DFT results

crystal, system, method, remark, result
"atomic H on TaSi₂(10-12), Si termination, precovered by 5.9 Si per nm²", slab area 1.53 × 10⁻¹⁴ cm² per cell, rev-vdW-DF2, this method missed its lab check on clean surfaces; the search may have missed a lower arrangement of the layer, "formation energy E_f with respect to gaseous H₂ -0.32 eV; change in adsorbate binding energy from the clean surface (positive = weakened, negative = strengthened) 0.03 eV"
corundum-type gallia, "P substituting for O (P_O), charge state +5, off-site P (interstitial–vacancy-like), free-carrier scattering neglected, defect concentration 1×10²⁰ cm⁻³", HSE06 (partly with r²SCAN force constants) + T-matrix and Boltzmann transport, the same calculation in r2SCAN missed its lab check on dopants that give free carriers; the defect's scattering is probably a little low, average rate of phonon scattering by defects at 1.5 THz from bond-stiffness changes alone 29 ns⁻¹; average rate of phonon scattering by defects at 2 THz from bond-stiffness changes alone 110 ns⁻¹; average rate of phonon scattering by defects at 3 THz from bond-stiffness changes alone 400 ns⁻¹; average rate of phonon scattering by defects at 4 THz from bond-stiffness changes alone 260 ns⁻¹; average rate of phonon scattering by defects at 6 THz from bond-stiffness changes alone 260 ns⁻¹; average rate of phonon scattering by defects at 8 THz from bond-stiffness changes alone 280 ns⁻¹
Al(N(CH₃)₂)2(C5H5)* → Al(N(CH₃)₂)(C5H5)* + N(CH₃)₂* on RuAl(110) (Al/Ru termination), -, RPBE//rev-vdW-DF2, -, transition-state energy referenced to the vapor-phase reactant -0.28 eV
a-Hf₀.₅Zr₀.₅O₂ on a-SiO₂, Si atom (bonded to 3 O at 1.53 to 1.55 Å; 2.0 Å from the defect's centre; 3.5 Å into the amorphous SiO2 from the interface) at an O vacancy (charge +2; 3.1 Å into the amorphous SiO2 from the interface) in a stack, r²SCAN ΔSCF on HSE06 geometries, atoms' shifts narrowly missed their lab check; one small model of the interface; includes a wider rearrangement of the stack; a final state kept from drawing electrons into an empty level; the frozen core made Si's shifts 12% too large in test molecules, "Si 2p BE shift (reference: mean peak position inside the amorphous SiO₂, defect absent) 2.14 eV"
dangling bond of O3≡Si• type near the SiO₂/Si₀.₇₅Ge₀.₂₅(110) interface (Si₀.₇₅Ge₀.₂₅ strained to Si), "4.3 Å into the amorphous SiO2 from interface 2, total charge 0, reaction: Si-H + NH3 → Si-NH2 + H2", RPBE, "one path at one site in one model; an end point may not be fully relaxed; may include a change elsewhere in the stack; more than one step, with one saddle converged; not checked against measurements", E(TS) w.r.t. isolated passivated site (q = 0) + gas-phase NH₃ 2.27 eV
monolayer Al₂Se₃ in the α-In₂Se₃ structure, uniform polarization reversal at fixed lattice, r2SCAN, not checked against measurements, barrier to ferroelectric switching 173.68 meV per 5-atom cell
H at an interstitial site near the interface between the WS₂ monolayer and its amorphous HfO₂ overlayer, "6.0 Å deep in the amorphous HfO₂ measured from interface #1, number of bonds: 1 to O for charge +1 e, 2 to Hf for charge -1 e", HSE06+D3(BJ), one site in one model; one charge is only metastable; not converged with the cell's size; its depth differs with its charge; this method missed its lab check, defect level (+1/0) above the valence band edge of monolayer WS₂ 4.70 eV; E_C − ε(+1/0) for monolayer WS₂ -2.63 eV; (+1/0) charge transition level above the a-HfO₂ VBM 6.00 eV; energy from the +1/0 transition level up to the amorphous HfO₂ CBM -0.45 eV; defect level (+1/-1) above the valence band edge of monolayer WS₂ 2.82 eV; E_C − ε(+1/-1) for monolayer WS₂ -0.75 eV
an O vacancy with added H near the interface of Al2O3 on 4H-SiC(0001), "0.8 Å into the amorphous Al2O3 from interface 1, the Si face, (0001), of 4H-SiC against Al2O3", r2SCAN, one site in one model; shallow levels aren't counted; includes a wider rearrangement of the stack, equilibrium charge state for E_F = E_VBM of 4H-SiC 1 e; stable defect charge in the n-type limit (E_F = E_CBM) of 4H-SiC -1 e
a-InGaO (In:Ga = 1:2), "Ga atom (bonded to 5 O at 1.87 to 2.12 Å) (the higher in coupling of 2 such), no defects, quench #3", r2SCAN, such values missed their lab check; a learned potential made the glass, ⁷¹Ga quadrupole coupling C_Q (eQV_zz/h) -12.6 MHz; electric-field-gradient (EFG) asymmetry η 0.69
interstitial hydrogen in amorphous indium gallium tin oxide (In:Ga:Sn = 4:1:1), "E_F − E_CBM = 0, Δμ = 0 with respect to ½H₂", HSE06 (relaxed in HSE06), a learned potential made the glass; not checked against measurements, "standard deviation of the defect formation energy across sites (q = +1) 0.25 eV; RMS deviation of the formation energy from its site average (q = -1, q = -1 limited to hydride configurations) 0.38 eV"
amorphous In-Zn oxide (In:Zn = 1:2), "O atom (bonded to 1 In and 3 Zn; 3.52 Å from the defect) at an O vacancy (charge +2; the missing O was bonded to 5 Zn; nearest metals Zn at 2.0 Å, Zn at 2.1 Å, Zn at 2.1 Å, Zn at 2.5 Å and Zn at 2.5 Å)", r2SCAN, such values missed their lab check; a learned potential made the glass; includes a lasting rearrangement of the glass, C_Q (e²qQ/h) of ¹⁷O 2.39 MHz; electric-field-gradient (EFG) asymmetry η 0.62
amorphous In-Ga-Zn oxide (In:Ga:Zn = 2:3:1), "In atom (bonded to 6 O at 2.15 to 2.27 Å), defect-free, quenched sample 5", r2SCAN, "such values missed their lab check, which had only other elements; a learned potential made the glass", ¹¹⁵In quadrupolar coupling constant C_Q -135 MHz; electric-field-gradient (EFG) asymmetry η 0.67
gas-phase reaction RhCl(CO)₂ + PH₃ → Rh(PH₂)(CO)₂ + HCl, -, ωB97X-D3(BJ), -, entropy change of the reaction at 298 K and 1 bar -3.2 J/(mol K); reaction zero-point energy change ΔE_ZPE -3.6 kJ mol⁻¹
a-GaZnO (Ga:Zn = 5:1), "O atom (neighbours Ga at 1.81 Å (which has 3 O), Ga at 1.96 Å (4 O), Zn at 2.11 Å (6 O); 2.78 Å from the defect) at an O vacancy (charge +1; the missing O was bonded to 3 Ga; nearest metals Ga at 1.5 Å, Ga at 1.7 Å, Ga at 3.0 Å, Ga at 3.2 Å and Ga at 3.6 Å)", r2SCAN, a learned potential made the glass; this form is never the stable one in HSE06, spin-up minus spin-down s-electron count in the atomic PAW sphere 0.005 electrons; p-orbital spin population in the atom's PAW sphere 0.059 electrons
additional titanium atom in the amorphous Si₃N₄ matrix, "defect charge +1, ensemble average over cells", PBEsol on r²SCAN geometries, not checked against measurements; a learned potential made the glass; the guest binds to a flaw of the glass in some cells; a lower path may be missing, E_m for migration 10 Å away from the lowest-energy site 3.82 eV
clean (110) surface of tungsten, "band of the W-O stretch of O bonded to Mo and three W (mixed with the Mo-O stretch of O bonded to Mo and three W; the highest in wavenumber of 3 such; one mode per cell) at the reacting site after the step MoO2Cl* → MoO2* + Cl* (earlier: MoO2Cl2 dissociates at its bond to Cl), computational cell 1.1 nm² in area", r²SCAN+rVV10, "such values missed their lab check in r2SCAN+rVV10; other bonds also changed, which the equation doesn't show; the product may have lower forms", vibrational frequency in the harmonic approximation 522 cm-1